1. YSc$_3$Pt$_4$Bi$_4$ (P$\bar{4}$3m): LDA formation energy referenced to the F$\bar{4}$3m phases of YPtBi and ScPtBi 7.760 meV/atom